DFT results

We ran HSE06 on BiCa2OSbSr2 in No. 107 (-1% strain applied along the [001] axis) and found that its computed direct band gap is 1.531 eV.
We ran MS0 on Ti2Ga3B in Imm2 (remark: doubtful: it includes the strain energy of another functional's geometry) and found that its enthalpy of formation is -0.21 eV atom⁻¹.
We ran SOGGA on ordered Hg0.75Zn0.25Se0.25Te0.75 in No. 25 and found that its enthalpy of formation is -0.19 eV atom⁻¹.
We ran TASK on silver aluminum telluride (AgAlTe2) in No. 166 and found that its electronic DOS in a window of about ±0.2 eV centered on the Fermi energy is 0.154 states/eV per atom and its Fermi velocity averaged over the Fermi surface is 4.433 10⁵ m/s.
We ran r²SCAN+rVV10 on intermetallic Sr2LaNi in No. 99 and found that its enthalpy of formation is 0.03 eV atom⁻¹.
When ordered Sn0.375Ge0.625 in No. 215 is calculated with LDA, the lowest Γ-point phonon frequency excluding acoustic modes (imaginary reported as negative) is 56.99 cm^-1.
When potassium indium oxide (KInO2) in No. 164 is calculated with PBEsol, the mean atomic volume is 14.6 Å^3/atom.
We ran r2SCAN on ordered Mg0.2Cd0.4Zn0.4O in No. 160 (+1% biaxial strain parallel to (10-10)) and found that its lowest Γ-point phonon frequency excluding acoustic modes (imaginary reported as negative) is 33.15 cm^-1.
We ran r2SCAN on HgLi2Se2SiTe2 in No. 42 and found that its computed band gap Eg is 0.86 eV.
We ran r2SCAN on BCCo2In2Ni4 in No. 139 and found that its enthalpy of formation is -0.08 eV atom⁻¹.
When ε-NTa in No. 189 (+0.8% biaxial strain parallel to (0001)) is calculated with PET-OMat-S (machine-learned potential), the E_strain is 2.969 meV per atom and the mean in-plane normal stress in the tension-positive convention is 5.043 GPa.
When intermetallic ScAgCuIn in No. 216 (+2% biaxial strain parallel to (001)) is calculated with HISS, the mean atomic volume is 18.1 Å^3/atom.
We ran SCAN0 on cesium potassium zirconium fluoride (CsKZrF6) in No. 149 and found that its computed direct band gap is 10.08 eV.
When Ti6NiAs2 in P-62m is calculated with HSE06, the mean atomic volume is 15.3 Å^3/atom.
We ran r2SCAN on Sr2ZnO2Br2 in C2/m (+1% biaxial strain in the (100) plane, other dimensions held) and found that its ε(0) is 11.6.
We ran r2SCAN on calcium lead hafnium oxide (CaPbHf2O6) in No. 44 and found that its enthalpy of formation is -3.28 eV atom⁻¹.
We ran r²SCAN+rVV10 on La2NiSn3 in Pmm2 and found that its enthalpy of formation is -0.71 eV atom⁻¹.
We ran vdW-DF on ordered Sn0.25Ge0.75Te2 in No. 81 (remark: doubtful: it includes the strain energy of another functional's geometry) and found that its enthalpy of formation is 0.04 eV atom⁻¹.
When intermetallic Ti2Co3Al in No. 166 is calculated with PET-OMat-S (machine-learned potential), the Voigt–Reuss–Hill shear modulus is 84.17 GPa, the Young's modulus E in the Hill approximation is 217.0 GPa, the elastic stiffness coefficient c11 is 313.1 GPa, the elastic stiffness coefficient c12 is 88.75 GPa, the elastic stiffness coefficient c13 is 114.4 GPa and the elastic stiffness coefficient c33 is 279.6 GPa.
When yttrium aluminum indium oxide (Y3AlIn2O9) in No. 9 is calculated with PBEsol, the enthalpy of formation is -2.88 eV atom⁻¹.
When scandium hafnium nitride (Sc2HfN2) in No. 71 is calculated with PBEsol, the electronic DOS in a window of about ±0.2 eV centered on the Fermi energy is 0.498 states/eV per atom, the Voigt–Reuss–Hill shear modulus is 110.9 GPa, the Young's modulus E in the Hill approximation is 272.8 GPa, the isotropic Poisson ratio (VRH) is 0.229, the longitudinal acoustic velocity (polycrystalline average) is 6.617 km s⁻¹ and the polycrystalline transverse sound velocity is 3.921 km s⁻¹.
We ran HSE06+D3(BJ) on C2HgN2S2 in No. 14 and found that its computed direct band gap is 3.746 eV.
We ran r2SCAN on ordered In0.2Ga0.8P0.6As0.4 in No. 44 and found that its reciprocal of the direction-averaged inverse hole effective mass is 0.185 m0.
We ran HSE06 on Li3PS4 in No. 121 (keeping the Li3PSe4 lattice) and found that its computed band gap Eg is 3.90 eV.
When aluminum sulfide (AlS) in No. 166 is calculated with HSE06+D3(BJ), the computed direct band gap is 3.265 eV.
When intermetallic Mg3Pd3In in No. 166 is calculated with r2SCAN, the intrinsic resistivity at 300 K is 13.0 uOhm cm.
We ran HSE06+BSE on monoclinic AlNbO4 and found that its binding energy Eb of the lowest-energy direct exciton is 1.091 eV, its energy of the lowest optically active exciton is 4.435 eV and its index of refraction at 589 nm (excitons included) is 2.084.
We ran rVV10+U+SOC on CeSnO4 in P4/mmm (-4.5% biaxial strain in the (001) plane, other dimensions held) and found that its computed band gap Eg is 0.72 eV.
We ran r2SCAN on tantalum silicide (Ta2Si) in No. 140 (-1.2% biaxial strain parallel to (110)) (remark: without LO-TO splitting) and found that its ω_max(Γ) is 458 cm^-1.
When La2O2Se in No. 139 (-1% biaxial strain parallel to (001)) is calculated with r2SCAN, the unit-cell edge length a is 3.980 Å, the cell length c is 12.84 Å, the D_calc is 6.350 g/cm³, the ⟨dNN⟩ is 2.569 Å, the shortest bond length from Se to its first coordination sphere is 3.424 Å and the distance from selenium to the furthest atom in its first coordination sphere is 4.469 Å.
When GaAl6P2As5 in R3m is calculated with PBEsol, the enthalpy of formation is -0.45 eV atom⁻¹.
When chromium nitride (Cr2N) in No. 194 is calculated with PBEsol, the electronic DOS in a window of about ±0.2 eV centered on the Fermi energy is 1.018 states/eV per atom.